First-principles data

1. hexagonal CrRu3Sc2 (P6_3/mmc, hexagonal): r²SCAN magnitude of e²qQ/h at the Cr site 11.5 MHz, highest pure quadrupole resonance frequency of chromium 5.75 MHz, principal component of the electric field gradient at the ruthenium site 2.69 ×10²¹ V/m², quadrupole asymmetry parameter for ruthenium 0.29, magnitude of e²qQ/h at the Ru site 29.9 MHz, highest pure quadrupole resonance frequency of ruthenium 8.83 MHz
2. tetragonal K4O12PaPu3 (I4/mmm, tetragonal): r²SCAN shifted to the HSE06 gap calculated energy difference ΔE (absorption onset minus band gap) 0.35 eV, direct absorption edge (α = 10 μm⁻¹) 2.83 eV, direct absorption coefficient at 589 nm 0.00 per μm, η_max of an ideal 0.5 μm thick solar cell (direct transitions only) 8.7 %